RPBE at r²SCAN's lattice gives a B interstitial defect in zinc-blende Si0.5Ge0.5 in F-43m (ordered alloy phase, net charge +1, trigonal (C3v) defect symmetry) (remark: the structure may be metastable in r2SCAN; further local modes may be missing) a B–Si bond length at the defect (64-site supercell, single k-point) of 2.042 Å.